Computed values

Crystal & Case & Theory & Remark & Result \\
\hline
an isolated pair of neutral Na and Cl atoms & lowest electronic state found & scalar-relativistic r2SCAN & - & highest occupied molecular orbital (HOMO) energy at r = 0.9 Å -4.58 eV; highest occupied molecular orbital (HOMO) energy at r = 1 Å -4.43 eV; highest occupied molecular orbital (HOMO) energy at r = 1.1 Å -4.34 eV; highest occupied molecular orbital (HOMO) energy at r = 1.2 Å -4.32 eV; highest occupied molecular orbital (HOMO) energy at r = 1.3 Å -4.38 eV; highest occupied molecular orbital (HOMO) energy at r = 1.4 Å -4.59 eV \\
gaseous Sn(OH)(dmap) & name: (1-dimethylamino-2-propoxo)(hydroxo)tin & PBE0-D3(BJ)//ωB97X-D3(BJ) & not checked against measurements; the ion is at best metastable & vertical detachment energy (VDE) of the structurally rearranged anion 1.15 eV \\
iridium acetylacetonate Ir(acac)3 on iridium (111) precovered with silicon at 15.5 atoms/nm² & 1.61 nm² cell, acac: acetylacetonate & rev-vdW-DF2 & this method missed its lab check on clean surfaces; it binds differently on the clean surface & change in adsorbate binding energy from the clean surface (positive = weakened, negative = strengthened) 1.52 eV \\
initially bare wurtzite ZnO(10-10) with 1.5 O/nm² each replaced by 2 Br & cell area 1.34 nm² & r2SCAN+rVV10 & from a provisional projection & mean ICOHP of the intact Zn–O back bonds before modification, for surface Zn bonded to 1 Br of the added atoms -2.12 eV; ⟨ICOHP⟩ of intact Zn–O backbonds, after modification, surface Zn with 1 added Br -2.12 eV \\
gas-phase dissociative ionization e⁻ + GaMe2I → GaMe2 + I⁺ + 2 e⁻ & - & ωB97M-V//ωB97X-D3(BJ) & not checked against measurements & E$_{th}$ (thermochemical, 0 K) 13.68 eV \\
clean Si(100)-p(2×2) surface with asymmetric dimers & Si atom (in H2ISi; bonded to 2 H and I, and to Si of the surface) of reacted SiH2I2 (split into H2ISi (on Si) and I (on Si)), adsorbed at an areal density of 0.85/nm² & r2SCAN on r2SCAN+rVV10 geometries & other products may be lower & net Bader charge of the silicon atom in the ground state 1.52 e \\
the reaction Ti(C6H6)2(g) + 1/2 [AlI3]2(g) + 3/2 H2(g) → TiAl(s) + 2 C6H6(g) + 3 HI(g) & - & r2SCAN+rVV10//rev-vdW-DF2 & this method missed its lab check, putting depositions too far uphill & reaction energy (electronic) 2.72 eV; reaction free energy ΔG(T = 200 °C, p$_{i}$ = 1 bar for each gas) 1.25 eV; reaction free energy ΔG(T = 300 °C, p$_{i}$ = 1 bar for each gas) 0.97 eV; reaction free energy ΔG(T = 400 °C, p$_{i}$ = 1 bar for each gas) 0.69 eV \\
Ru–ring bond cleavage in adsorbed Ru(cyclo[C(CH$_{2}$CH$_{3}$)CCHCHCH]) on Ru(10-15), giving Ru* and cyclo[C(CH$_{2}$CH$_{3}$)CCHCHCH]* & - & rev-vdW-DF2 & this method missed its lab check; no saddle, and the path may rise further & E$_{a}$ along the proposed path (from the adsorbed reactant) 0.75 eV \\